Calculations on tetragonal BaGe₂MgRu₂ (P4mm) with r²SCAN yield an elastic shear modulus of 33.2 GPa, a Young's modulus of elasticity of 83.6 GPa, a Poisson's ratio ν of 0.26, a crystallographic density D_x of 6.40 g/cm^3, a bulk modulus of 50.1 GPa and a universal anisotropy index A^U of 2.0.
With r2SCAN+rVV10, we obtain for orthorhombic BKNa₂S₃ (Pmmn) a mean Bader effective charge Q_B of K of 0.85 e, a mean Bader effective charge Q_B of Na of 0.85 e, a mean Bader effective charge Q_B of B of 1.75 e and a mean Bader effective charge Q_B of S of -1.43 e.
With r²SCAN, we obtain for Ba4GaSb (Pnma) a mean Bader effective charge Q_B of Ba of 1.04 e, a mean Bader effective charge Q_B of Ga of -2.22 e and a mean Bader effective charge Q_B of Sb of -1.95 e.
With r²SCAN, we obtain for orthorhombic CCo₂Nd₂Si (Immm) an electric field gradient V_zz at Co of -5.41 ×10²¹ V/m², an asymmetry parameter of the electric field gradient at Co of 0.57, a magnitude of e²qQ/h at the Co site of 54.9 MHz, a highest Co NQR frequency of 11.4 MHz, an electric field gradient V_zz at Si of -4.70 ×10²¹ V/m² and an asymmetry parameter of the electric field gradient at Si of 0.79.
Calculations on monoclinic Co₂LaY₃ (C2/m) with r²SCAN yield a logarithmic derivative of the magnetic moment with respect to volume of 1.71 and a bulk modulus of 39.9 GPa.
Calculations on CaNb(BO3)2 (R-3) with r²SCAN yield a hole eff. mass (ab plane) of 15 m_0 and an effective mass of holes in the c direction of 10 m_0.
With r²SCAN, we obtain for hexagonal Co₃Ga₂Pr (P6/mmm) an electronic density of states at the Fermi level N(E_F) of 0.63 per eV per atom.
Calculations on monoclinic S₄Tl₂TmY (P2/m) with r2SCAN+rVV10 yield a closest Tm–S contact distance of 2.71 Å, a closest Y–S contact distance of 2.74 Å and a closest Tl–S contact distance of 3.19 Å.
With r²SCAN, we obtain for orthorhombic N₂OSrW (Pca2₁) an average electron effective mass of 0.82 m_0.
With HSE06, we obtain for orthorhombic Ba₃Nb₂O₇ (Cmmm) a calculated bandgap of 0.00 eV.
Calculations on orthorhombic KMnPuS₃ (Cmcm) with r2SCAN+rVV10 yield a magnitude of e²qQ/h at the Mn site of 28.4 MHz and a highest Mn NQR frequency of 8.14 MHz.
With r²SCAN, we obtain for orthorhombic BaCuMg₄ (Pmma) a formation energy per atom of -0.06 eV/atom.